Calculated properties

NNb (space group Fm-3m), under a constant hydrostatic pressure of 4 GPa, in tension along [100], other stresses relaxed, stress and strain counted from the hydrostatic state / r2SCAN meta-GGA (remark: in r2SCAN the structure is unstable, or nearly so, even before it's strained) / distance between the Nb-N neighbours that the load stretches most (at 0% tensile strain): 2.197 Å / distance between the Nb-N neighbours that the load stretches most (at 1% tensile strain): 2.219 Å / distance between the Nb-N neighbours that the load stretches most (at 2.5% tensile strain): 2.252 Å / distance between the Nb-N neighbours that the load stretches most (at 5% tensile strain): 2.307 Å / distance between the Nb-N neighbours that the load stretches most (at 7.5% tensile strain): 2.362 Å / distance between the Nb-N neighbours that the load stretches most (at 10% tensile strain): 2.416 Å